MnGdCsSe3 (Cmcm, #63), neutral selenium vacancy (next to 1 Mn), 36-atom cell by HSE06 (remark: not the ground state) → calculated maximum gap around the Fermi energy 1.016 eV, net spin magnetisation per cell 70 Bohr magnetons, maximum local spin moment 6.883 Bohr magnetons
B3N2P (C222, #21), carbon incorporated on the nitrogen sublattice (site 3 of 3), 1 in 8 by HSE06 → calculated maximum gap around the Fermi energy 1.169 eV, calculated energy gap between occupied and unoccupied states 0.000 eV